DFT results

Compound; System; Theory; Remark; Electromechanical coupling kt² [%]
wurtzite polymorph of GaN with As substituting for 8.33 of every 100 anions; stress-free, Ga48N44As4 cell; PBEsol; not checked against measurements; 1.4
wurtzite-type ZnO with magnesium substituted on 50% of the cation sites; (0001) film at 0% biaxial strain, one quasi-random Zn24Mg24O48 cell; r2SCAN; not checked against measurements; 14.7
wurtzite-type GaN with erbium substituted on 25% of the cation sites; stress-free, one quasi-random Ga36Er12N48 cell; r2SCAN+rVV10; not checked against measurements; 7.9
wurtzite AlN with silicon substituted on 18.8% of cation sites and a compensating cation-vacancy concentration of 6.25% of cation sites; stress-free, one quasi-random Al36Si9N48 cell; LDA; the same calculation in r2SCAN+rVV10 missed its lab check; 8.3
wurtzite-type ZnO with calcium substituted on 8.33% of the cation sites; stress-free, one quasi-random Zn44Ca4O48 cell; HSE06; not checked against measurements; 10.1
wurtzite AlN with Hf on 18.8% of the cation sites and compensating vacancies on 6.25% of the cation sites; stress-free, one quasi-random Al36Hf9N48 cell; LDA; the same calculation in r2SCAN+rVV10 missed its lab check; 22.6
wurtzite-type ZnO with magnesium substituted on 66.7% of the cation sites; (0001) film at -1% biaxial strain, one quasi-random Mg32Zn16O48 cell; r2SCAN; not checked against measurements; 13.9
wurtzite GaN co-doped with Ca (25% of cation sites) and Zr (25% of cation sites); stress-free, one quasi-random Ga24Ca12Zr12N48 cell; PBEsol; not checked against measurements; 19.9
wurtzite GaN with Ca on 8.33% of the cation sites and Hf on 8.33% of the cation sites; (0001) film at -2% biaxial strain, one quasi-random Ga40Ca4Hf4N48 cell; PBEsol; not checked against measurements; 1.4
wurtzite-type Al0.67Sc0.33N with boron substituted on 16.7% of the cation sites; stress-free, one quasi-random Al24Sc16B8N48 cell; r2SCAN+rVV10; this method missed its lab check; 17.2
wurtzite AlN with Si on 6.25% of the cation sites and compensating vacancies on 2.08% of the cation sites; stress-free, one quasi-random Al44Si3N48 cell; PBEsol; the same calculation in r2SCAN+rVV10 missed its lab check; 7.8
wurtzite Al0.67Sc0.33N with La on 16.7% of the cation sites; (0001) film at 0% biaxial strain, one quasi-random Al24Sc16La8N48 cell; r2SCAN+rVV10; this method missed its lab check; 13.0
wurtzite-structure GaN; (0001) film at +3% biaxial strain; r2SCAN; not checked against measurements; 3.4
wurtzite-type GaN with lutetium substituted on 16.7% of the cation sites; (0001) film at +3% biaxial strain, one quasi-random Ga40Lu8N48 cell; r2SCAN+rVV10; not checked against measurements; 11.6
wurtzite GaN with 6.25% Ca on the cation sublattice compensated by V_N on 2.08% of N sites; stress-free, one quasi-random Ga45Ca3N47 cell; r2SCAN+rVV10; not checked against measurements; 3.4
wurtzite ZnO with aluminum substituted on 8.33% of cation sites and a compensating cation-vacancy concentration of 4.17% of cation sites; stress-free, one quasi-random Zn42Al4O48 cell; PBEsol; not checked against measurements; 7.8
wurtzite-type Al0.83Sc0.17N with yttrium substituted on 4.17% of the cation sites; stress-free, one quasi-random Al38Sc8Y2N48 cell; HSE06; the same calculation in r2SCAN+rVV10 missed its lab check; 12.8
wurtzite AlN with In on 8.33% of the cation sites; (0001) film at +3% biaxial strain, one quasi-random Al44In4N48 cell; LDA; the same calculation in r2SCAN+rVV10 missed its lab check; 15.7
wurtzite-type AlN with indium substituted on 33.3% of the cation sites; (0001) film at -2% biaxial strain, one quasi-random Al32In16N48 cell; PBEsol; the same calculation in r2SCAN+rVV10 missed its lab check; 2.8
wurtzite AlN; (0001) film at +1% biaxial strain; r2SCAN; the same calculation in r2SCAN+rVV10 missed its lab check; 8.5
wurtzite Al0.75Sc0.25N with Hf on 6.25% of the cation sites and compensating vacancies on 2.08% of the cation sites; (0001) film at -1% biaxial strain, one quasi-random Al32Sc12Hf3N48 cell; LDA; the same calculation in r2SCAN+rVV10 missed its lab check; 21.0
wurtzite-type Ga0.75Sc0.25N with gadolinium substituted on 16.7% of the cation sites; stress-free, one quasi-random Ga28Sc12Gd8N48 cell; PBEsol; not checked against measurements; 14.7
wurtzite-type AlN doped with beryllium on 2.08% of the cation sites and oxygen on 2.08% of the anion sites; stress-free, one quasi-random Al47BeN47O cell; HSE06; the same calculation in r2SCAN+rVV10 missed its lab check; 7.2
wurtzite GaN co-doped with Mg (16.7% of cation sites) and Hf (16.7% of cation sites); stress-free, one quasi-random Ga32Mg8Hf8N48 cell; LDA; not checked against measurements; 9.5